Simulation summary

r2SCAN+rVV10 predicts that monoclinic ScSbS3 (space group C2/m) has a V/N of 24 A^3/atom.

DFT (r2SCAN) predicts that rhombohedral potassium osmium oxide KOsO3 (space group R-3) has a site magnetic moment (max.) of 1.15 Bohr magnetons and a saturation magnetization of 0.00 T.

DFT (r2SCAN) predicts that the (010) face of β-NaFeO2-type LiGaS2 (another cut) has a surface energy γ of 0.5 J m⁻².

DFT (PBEsol) predicts that the (101) face of tetragonal calcium cobalt nitride CaCoN (space group P4_2/mmc) has a surface energy γ of 1.4 J m⁻².

r2SCAN+U gives tetragonal nickel palladium fluoride NiPdF4 (space group P-42_1m) a magnetization M of 0.0 μB/atom.

r2SCAN+U predicts that cubic calcium manganese iron oxide CaMnFe4O8 (space group F-43m) has a crystallographic density Dx of 4.53 g/cm^3 and an energy above the convex hull of competing phases of 54 meV per atom.

DFT (r2SCAN) gives cubic neodymium nickel antimonide NdNiSb (space group F-43m) a K0 of 91 GPa.

DFT (r2SCAN) gives the (111) surface of Zr2Rh3Si4 (space group Cmce) a surface energy γ of 1.9 J m⁻².